First-principles data

ZrNiH3 (Cmcm), r2SCAN structure, axes a < c < b | r2SCAN meta-GGA | ballistic conductance per unit area across the (111) plane: 0.568 ×10¹⁵ S/m²
wurtzite AlN doped with Ge (12.5% of cation sites), charge-compensated by cation vacancies (4.17% of cation sites), stress-free, single Al$_{40}$Ge$_{6}$N$_{48}$ special quasirandom structure, collective polarization reversal through the hexagonal-BN-like intermediate | r2SCAN+rVV10 (remark: this method missed its lab check; real films switch at far lower fields) | forward intrinsic coercive field (maximum-slope estimate from the switching path): 30.6 MV/cm | backward intrinsic coercive field (maximum-slope estimate from the switching path): 29.0 MV/cm
hydroxylated m-ZrO$_{2}$($\bar{1}$11) with 4.5 bridging OH/nm², reaction O-H* + MoO2Cl2 → O-MoO2Cl* + HCl at a full inhibitor layer of ethanol (bound by EtOH + OH* → C2H5O* + H2O; 4.5 per nm²), less one molecule per cell,, supercell area of 1.33 nm² | r2SCAN+rVV10 (remark: not checked against measurements; a higher saddle may lie on the way; an unconfirmed saddle) | ΔE‡ relative to the separated reactants: -1.92 eV | activation energy from the adsorbed state: 0.29 eV | ΔE$_{TS}$, inhibited minus uninhibited surface, each at its best site: 0.25 eV
F_S in free-standing monolayer Janus 2H-WSSe | r2SCAN+rVV10+SOC (remark: such values missed their lab check) | charge-state transition level (+/0) referenced to the VBM: 0.72 eV | charge-state transition level (+/0) under the CBM: 0.86 eV | vacuum-referenced (+1/0) charge transition level: -4.71 eV | charge-state transition level (0/-) referenced to the VBM: 1.72 eV | charge-state transition level (0/-) under the CBM: -0.14 eV | vacuum-referenced (0/-1) charge transition level: -3.71 eV